Calculated properties

(001) monoclinic Ni2Al5 surface (#15), 9.9 Å film
functional: HSE
workfunction: 4.46 eV

(110) tetragonal Ta4Rh surface (#87), 15.1 Å film
functional: r²SCAN
workfunction: 4.05 eV

(100) orthorhombic Mg3Ag3Zn2 surface (#71), 5.0 Å film
functional: r²SCAN
workfunction: 3.79 eV

(101) tetragonal Nb2Co surface (#140), 5.7 Å film
functional: r2SCAN+rVV10
workfunction: 4.22 eV

Y3AuZn2 (P4/mmm), (110) surface, 5.0 Å film
functional: GGA-PBEsol
workfunction: 3.38 eV

(10-11) hexagonal zirconium monoxide surface, 10.4 Å film
functional: LDA
workfunction: 3.51 eV

TiRhSi, (100)-oriented slab, about 12 Å thick
functional: GGA-PBEsol
workfunction: 3.50 eV

(10-10) rhombohedral ScPd4Ga2Al surface (#166), 3.8 Å film
functional: GGA-PBEsol
workfunction: 3.96 eV

TiPdIn, (10-10)-oriented slab, about 8 Å thick, with Zn for the outermost In
functional: r²SCAN
workfunction: 4.77 eV

(100) orthorhombic trimanganese silicide surface (#59), 8.2 Å film
functional: r²SCAN
remark: doubtful
workfunction: 4.56 eV

(0001) trigonal Co2AlGe2 surface (#164), 4.7 Å film
functional: LDA
workfunction: 5.12 eV

(10-10) hexagonal Mg3PtAl3Ge2 surface (#189), 17.5 Å film
functional: GGA-PBEsol
workfunction: 3.91 eV

(10-10) trigonal Co2NiGa3 surface (#164), 10.5 Å film
functional: GGA-PBEsol
workfunction: 4.60 eV

(001) orthorhombic Sr3MgIn surface (#63), 8.7 Å film
functional: HISS
workfunction: 2.95 eV

(10-10) trigonal SrAu2AgZn2 surface (#164), 3.9 Å film
functional: optB88-vdW
workfunction: 4.39 eV

SrMg4 (I4/m), (110) surface, 10.2 Å film
functional: HSE
workfunction: 3.69 eV

(001) monoclinic PdAu2Cu2Zn2 surface (#12), 18.8 Å film
functional: optB88-vdW
workfunction: 4.62 eV

(11-20) rhombohedral Y2SnC surface (#166), 3.6 Å film
functional: SOGGA
workfunction: 2.68 eV

(100) tetragonal AuAl surface (#129), 10.6 Å film
functional: GGA-PBEsol
workfunction: 4.59 eV

MgPd6Ga8 (R-3), (0001) surface, 10.3 Å film
functional: GGA-PBEsol
workfunction: 4.46 eV

(010) orthorhombic AuAg5Zn6 surface (#65), 13.1 Å film
functional: HSE
remark: doubtful: the k-mesh, or the interpolation on it, may be too coarse
workfunction: 4.48 eV

(110) tetragonal Y5Bi4Se surface (#87), 20.6 Å film
functional: vdW-DF2
workfunction: 4.06 eV

(110) monoclinic Ca2RuRhO6 surface (#12), 11.9 Å film
functional: GGA-PBEsol
workfunction: 4.72 eV

(111) AuCu3-type YbSn3 surface, 10.7 Å film
functional: r2SCAN+D3(BJ)
workfunction: 3.84 eV

(100) monoclinic TaMo3 surface (#12), 7.9 Å film
functional: GGA-PBEsol
workfunction: 4.12 eV

(100) monoclinic Sn2MnTe4 surface (#12), 6.8 Å film
functional: HSE12
remark: doubtful: this k-mesh is coarse for a metal
workfunction: 4.44 eV

triclinic antimony phosphide (#2), 2D sheet, 1 layer
functional: r2SCAN+D3(BJ)
remark: doubtful
workfunction: 4.55 eV

(101) tetragonal CoPd2Al3 surface (#123), 11.1 Å film
functional: TM
remark: doubtful
workfunction: 4.33 eV

(110) tetragonal Mo5Pt4 surface (#139), 11.8 Å film
functional: HSE
workfunction: 4.51 eV

(11-20) rhombohedral Cu3Al4 surface (#160), 6.8 Å film
functional: r²SCAN
workfunction: 4.29 eV

(11-20) hexagonal NiCu3 surface (#187), 3.7 Å film
functional: PBEsol+SOC
workfunction: 4.64 eV

SrPtIn, (001)-oriented slab, about 14 Å thick (on the ordered crystal's own axes), with Au for the outermost Pt
functional: HSE
workfunction: 3.52 eV